Simulation summary

Q: What does HSE06 with spin-orbit coupling give for bismuth tungstate (space group Aea2, #41)?
A: The linear coefficient of the conduction edge's spin splitting in HSE06 is 0.53 eV Å, the overall share of the conduction edge's spins on one axis in HSE06 is 92 %, the excess of the least direct gap over the band gap with spin-orbit coupling in HSE06 is 0.00 eV, the overall share of the valence edge's spins on one axis in HSE06 is 75 %, the valley splitting of the valence edge in HSE06 is 0.000 meV and the share of Rashba's pattern in the conduction edge's spins in HSE06 is 23 %.

Q: What does HSE06 with spin-orbit coupling give for rubidium lead fluoride (space group R3c, #161)?
A: The linear coefficient of the conduction edge's spin splitting in HSE06 is 1.34 eV Å, the overall share of the conduction edge's spins on one axis in HSE06 is 50 %, the excess of the least direct gap over the band gap with spin-orbit coupling in HSE06 is 0.04 eV, the overall share of the valence edge's spins on one axis in HSE06 is 50 %, the valley splitting of the valence edge in HSE06 is 0.000 meV and the share of Rashba's pattern in the conduction edge's spins in HSE06 is 100 %.

Task: estimate the HSE06 with spin-orbit coupling result for As1 Bi1 S1 Te2 (space group R3m, #160).
Answer: linear coefficient of the conduction edge's spin splitting in HSE06 3.36 eV Å, overall share of the conduction edge's spins on one axis in HSE06 50 %, excess of the least direct gap over the band gap with spin-orbit coupling in HSE06 0.00 eV, overall share of the valence edge's spins on one axis in HSE06 50 %, valley splitting of the valence edge in HSE06 0.000 meV and share of Rashba's pattern in the conduction edge's spins in HSE06 100 %

Q: What does HSE06 with spin-orbit coupling give for Al1 Hg1 Sb1 Te1 (space group Pmn21, #31)?
A: The linear coefficient of the conduction edge's spin splitting in HSE06 is 0.18 eV Å, the overall share of the conduction edge's spins on one axis in HSE06 is 100 %, the excess of the least direct gap over the band gap with spin-orbit coupling in HSE06 is 0.00 eV, the overall share of the valence edge's spins on one axis in HSE06 is 99 %, the valley splitting of the valence edge in HSE06 is 0.000 meV and the share of Rashba's pattern in the conduction edge's spins in HSE06 is 44 %.

Task: estimate the HSE06 with spin-orbit coupling result for As1 S1 Sb1 Te2 (space group R3m, #160).
Answer: linear coefficient of the conduction edge's spin splitting in HSE06 3.64 eV Å, overall share of the conduction edge's spins on one axis in HSE06 50 %, excess of the least direct gap over the band gap with spin-orbit coupling in HSE06 0.00 eV, overall share of the valence edge's spins on one axis in HSE06 50 %, valley splitting of the valence edge in HSE06 0.000 meV and share of Rashba's pattern in the conduction edge's spins in HSE06 100 %

Task: estimate the HSE06 with spin-orbit coupling result for cesium lead fluoride (space group R3c, #161).
Answer: linear coefficient of the conduction edge's spin splitting in HSE06 1.57 eV Å, overall share of the conduction edge's spins on one axis in HSE06 50 %, excess of the least direct gap over the band gap with spin-orbit coupling in HSE06 0.02 eV, overall share of the valence edge's spins on one axis in HSE06 50 %, valley splitting of the valence edge in HSE06 0.000 meV and share of Rashba's pattern in the conduction edge's spins in HSE06 100 %

Task: estimate the HSE06 with spin-orbit coupling result for Cu2 Hg1 S2 Si1 Te2 (space group C2, #5).
Answer: linear coefficient of the conduction edge's spin splitting in HSE06 0.20 eV Å, overall share of the conduction edge's spins on one axis in HSE06 82 %, excess of the least direct gap over the band gap with spin-orbit coupling in HSE06 0.00 eV, overall share of the valence edge's spins on one axis in HSE06 96 %, valley splitting of the valence edge in HSE06 0.000 meV and share of Rashba's pattern in the conduction edge's spins in HSE06 73 %

Task: estimate the HSE06 with spin-orbit coupling result for Bi1 F4 H12 N3 Pb3 Te4 (space group P3m1, #156).
Answer: linear coefficient of the conduction edge's spin splitting in HSE06 3.21 eV Å, overall share of the conduction edge's spins on one axis in HSE06 50 %, excess of the least direct gap over the band gap with spin-orbit coupling in HSE06 0.00 eV, overall share of the valence edge's spins on one axis in HSE06 50 %, valley splitting of the valence edge in HSE06 0.000 meV and share of Rashba's pattern in the conduction edge's spins in HSE06 100 %